Calculated properties

We ran r2SCAN on oxygen-vacancy–hydrogen complex near the interface of an amorphous HfO$_{2}$ film on amorphous Al$_{2}$O$_{3}$ (within non-crystalline HfO$_{2}$, 0.9 Å from interface no. 1) (remark: one site in one model; a metastable level in HSE06; its depth differs with its charge; the same calculation in HSE06 missed its lab check) and found that its ε(0/-1) − E$_{VBM}$, a-HfO$_{2}$ is 3.43 eV. When a regular Si atom (as a self-trapping site) near the interface of amorphous HfO2 on amorphous SiO2 (interface 1, depth 2.2 Å into a-SiO$_{2}$, 4 oxygen neighbors) is calculated with HSE06 (remark: one site in one model; one charge is only metastable; this method missed its lab check), the ε(0/-1) − E$_{VBM}$, a-HfO$_{2}$ is 5.77 eV, the CTL (0/-1) depth below the a-HfO$_{2}$ CBM is -0.22 eV, the ε(0/-1) − E$_{VBM}$, a-SiO$_{2}$ is 6.58 eV and the CTL (0/-1) depth below the a-SiO$_{2}$ CBM is 0.89 eV.